Simulation summary

Task: estimate the PBE result for In2 N5 Sc3 (R-3m).
Answer: formation energy -0.99 eV per atom

Q: What does PBE give for Al1 Cu2 In1 O4 (C2/m) ([100] axis strained uniaxially by -1%)?
A: The volume is 12.3 Å³ per atom.

Q: What does PBE+D3(BJ) give for Bi2 I1 Te1 (R-3m)?
A: The volume is 36.6 Å³ per atom.

Q: What does PBE give for Al1 Li1 O6 Ti2 (Pmm2) (9 GPa) (remark: doubtful)?
A: The mean electron effective mass is 3.84 electron masses.

Q: What does rev-vdW-DF2 give for As3 Rb1 Zn4 (P4/mmm) ([110] axis strained uniaxially by +0.8%)?
A: The energy relative to the unstrained cell is 0.160 meV/atom and the uniaxial stress, positive in tension is 0.291 GPa.

Q: What does RPBE give for Ag2 Li1 (P-62m) ([1-100] axis strained uniaxially by -2.4%)?
A: The volume is 17.0 Å³ per atom.

Task: estimate the HSE06@PBE result for Cd1 O4 Sn3 (P4mm).
Answer: calculated band gap 0.94 eV

Q: What does PET-MAD-S 1.6 (machine-learned potential) give for Hf1 Nb1 O6 Pb2 (P4/mmm) (biaxial ε∥ = +0.75%, (001) plane)?
A: The energy relative to the unstrained cell is 1.706 meV/atom and the mean in-plane stress, positive in tension is 2.623 GPa.

Q: What does PBE give for C3 N1 Ti4 (R-3m) (biaxial ε∥ = -2.25%, (0001) plane)?
A: The density of states within about 0.2 eV of the Fermi level is 0.229 states/eV per atom, the energy relative to the unstrained cell is 19.52 meV/atom and the mean in-plane stress, positive in tension is -14.05 GPa.

Task: estimate the LDA result for hafnium silicate (HfSiO4) (Cmmm).
Answer: bulk modulus 274 GPa

Q: What does PBE give for platinum monogermanide (PtGe) (P6_3/mmc)?
A: The density of states within about 0.2 eV of the Fermi level is 0.464 states/eV per atom, the mean Fermi velocity is 7.682 10⁵ m/s and the energy relative to the Pnma structure is 34.88 meV/atom.

Task: estimate the SevenNet-0 (machine-learned potential) result for C3 Si2 Zr1 (P3m1).
Answer: formation energy -0.14 eV per atom